First-principles data

| compound | symmetry | method | theoretical density [g/cm^3] | decomposition energy (negative if stable) [meV atom⁻¹] |
|---|---|---|---|---|
| FrCuF3 | C2221 | DFT (r2SCAN) | 6.36 | -1 |